According to HSE06, Hg5ZnCd2S6Se2 (P1) (remark: doubtful: it includes the strain energy of another functional's geometry) has an alloy formation enthalpy from the Cm parent compounds CdZn3S3Se and CdHg3S3Se of 4.660 meV atom⁻¹.